DFT results

## Ti4C3Bi in P63/mmc, hafnium substitutional on titanium (Hf_Ti) (6-fold site), with 12.5% hafnium
r2SCAN results
DOS within ~0.4 eV of E_F: 0.475 states/eV per atom

## strontium calcium copper phosphide (SrCaCu2P2) in P-3m1
HSE06 results
remark: doubtful
calculated E_gap: 0.4 eV

## CaPb2O2Cl2, In substituting for Pb in a sheet, 1 in 10
PBEsol results
net magnetic moment of the simulation cell (spin only): 1 μB
maximum local spin moment: 0.156 μB

## strontium gold nitride (Sr4Au2N) in I4/mmm
SevenNet-0 (machine-learned potential) results
cell volume per atom: 30 Å^3/atom